| Crystal | Space group | Case | Method | Remark | Result | measured |
|---|---|---|---|---|---|---|
| rhombohedral Bi4SeS2 | R-3m | - | r²SCAN+D3(BJ) | - | a 4.204 angstrom; unit cell dimension c 39.98 angstrom | - |
| delafossite CuGaO2 | R-3m | - | PBEsol | - | a 2.969 angstrom; unit cell dimension c 17.13 angstrom; mass density 6.295 g/cc; average nearest-neighbor distance ⟨dNN⟩ 1.880 angstrom; mean interatomic distance between oxygen and its 4 nearest neighbouring atoms 1.954 angstrom | a = 2.98, c = 17.1 Å (delafossite), density = 6.034 g/cm³ (X-ray) |
| beta-ZrSi | Cmcm | Cd substituting for Zr, 12.5% Cd | LDA | - | DOS near EF (about ±0.4 eV) 0.415 states/eV per atom | - |
| monoclinic InScGaN3 | Cc | - | SOGGA11 | doubtful: it includes the strain energy of another functional's geometry | mixing energy relative to GaIn2N3 and GaSc2N3 in the Imm2 structure -6.286 meV/atom | - |
| trigonal V2TiHf2S10 | P-3m1 | - | PBEsol+DMFT | - | highest long-lived on-site d-electron moment in the paramagnetic (PM) phase 0.838 Bohr magnetons; largest instantaneous d-shell magnetic moment 1.899 Bohr magnetons | - |
| cubic Zn4TiZr | F-43m | point defect V_Zr[0], simulation box of 24 atoms | PBEsol | - | DOS near EF (about ±0.4 eV) 0.752 states/eV per atom; spin polarisation of the electronic states near the Fermi level -7.34 %; largest local spin magnetic moment μ_spin 0.925 Bohr magnetons | - |
| monoclinic Zr7C3N4 | Cm | point defect V_C[0] (site 2 of 3), simulation box of 42 atoms | r2SCAN | - | average outward relaxation of the first-neighbor shell around the defect 0.108 angstrom; largest host-atom relaxation distance 0.116 angstrom | - |
| Ge7Si9 | Cm | neutral Si vacancy (site 1 of 9), 48-atom cell | DD-RSH-CAM | doubtful | total spin moment ms of the cell 2 Bohr magnetons | - |
| Bi4TeS5 | Pmn21 | - | LDA | doubtful: it includes the strain energy of another functional's geometry | mixing energy relative to Bi2S3 and Bi2Te3 in the Pnma structure 32.79 meV/atom | - |
| trigonal GaMnInF6 | P312 | - | PET-OMat-S (machine-learned potential) | - | cell volume per atom 17.3 Å^3/atom | - |
| trigonal AlIn2ScN4 | P3m1 | point defect V_Al[0], simulation box of 32 atoms | TASK | - | total spin moment ms of the cell 3 Bohr magnetons; largest local spin magnetic moment μ_spin 0.587 Bohr magnetons | - |
| Rb2CdCl2Br2 | I4/mmm | Te substituting for Br, 1 in 10 | PBEsol | - | total spin moment ms of the cell 1 Bohr magnetons; largest local spin magnetic moment μ_spin 0.509 Bohr magnetons | - |
| LaScAl2 | P4/mmm | (110) surface, 12.5 Å film | BLYP | - | DOS near EF (about ±0.2 eV) 0.798 states/eV per atom | - |
| monoclinic Sn4GeSSe9 | Cm | atomically thin sheet, layer number N = 1 | optPBE-vdW | doubtful | IP 6.07 eV | - |
| orthorhombic Pd2Ta (100) | Immm | 4.3 Å thick layer | PBEsol | - | DOS near EF (about ±0.2 eV) 0.959 states/eV per atom | - |
| WC-type zirconium monotelluride | - | point defect I_Te, 1-in-18 replacement | HSE06 | doubtful: it includes the strain energy of another functional's geometry | substitution energy E_sub 1.62 eV | - |
| Mg2PdO4 | Cmmm | Cu substituting for Pd, 1 in 4 | r2SCAN | - | total spin moment ms of the cell 1 Bohr magnetons; largest local spin magnetic moment μ_spin 0.462 Bohr magnetons | - |
| rhombohedral CoIr (0001) | R-3m | 8.3 Å thick layer | PBEsol+DMFT | - | highest long-lived on-site d-electron moment in the paramagnetic (PM) phase 0.893 Bohr magnetons; largest instantaneous d-shell magnetic moment 1.683 Bohr magnetons; quasiparticle mass enhancement factor m*/mb 1.982 | - |
| monoclinic Ga5Cu6Sc3 | C2/m | point defect V_Sc[0] (12-fold site), simulation box of 28 atoms | r2SCAN | - | DOS near EF (about ±0.4 eV) 0.451 states/eV per atom | - |
| tetragonal MoKCs2Br4Cl2 | I4/mmm | - | optPBE-vdW | - | cell volume per atom 35.7 Å^3/atom | - |
| orthorhombic InCu6Si | Pmm2 | point defect V_Cu[0] (site 1 of 4), simulation box of 32 atoms | optPBE-vdW | - | DOS near EF (about ±0.4 eV) 0.306 states/eV per atom | - |
| Zr2PdSi2 | Immm | - | SevenNet-0 (machine-learned potential) | without LO-TO splitting | maximum zone-center phonon frequency (no LO-TO splitting) 425 cm^-1 | - |
| monoclinic Ga2Cu2MgSr | C2/m | - | r2SCAN | - | a 7.435 angstrom; unit-cell edge length b 4.292 angstrom; unit cell dimension c 7.335 angstrom | - |
| tetragonal Ru5CrSi4 (110) | P4/mmm | 8.2 Å thick layer | HSE06 | not the ground state | calculated band gap Eg 0.00 eV | - |
| tetragonal Au5Ba2As3 | P-4m2 | point defect Kr_i[0], simulation box of 30 atoms | r²SCAN-L | - | DOS near EF (about ±0.4 eV) 0.289 states/eV per atom | - |
| monoclinic SnIrS4 | P2/m | atomically thin sheet, 2 monolayers | HSE06+D3(BJ) | - | calculated lowest direct band-gap energy E_dir 1.356 eV | - |
| tetragonal GaAu3Mg4 (110) | P4/mmm | 9.3 Å thick layer | r²SCAN+SOC | doubtful | DOS near EF (about ±0.2 eV) 0.300 states/eV per atom | - |
| tetragonal NpLi4O5 | I4/m | - | B1WC | doubtful | calculated largest energy gap near the Fermi level 3.375 eV | - |
| trigonal WNb6CN6 | P3m1 | - | PBEsol+DMFT | - | highest long-lived on-site d-electron moment in the paramagnetic (PM) phase 0.040 Bohr magnetons; largest instantaneous d-shell magnetic moment 1.619 Bohr magnetons | - |
| KCNSe | P21/c | (010) surface, 7.5 Å film | LDA | - | calculated band gap Eg 3.55 eV | - |
| rhombohedral ZnNiPd2Sc4 | R-3m | point defect V_Ni[0], 32-site supercell, all Δμ = 0 relative to the elemental phases | r²SCAN+rVV10 | - | ΔEf 1.28 eV | - |
| monoclinic Ag2CaBa2S4 (010) | C2/m | 6.1 Å thick layer | r²SCAN+SOC | doubtful: it includes the strain energy of another functional's geometry | surface energy 0.95 J/m^2 | - |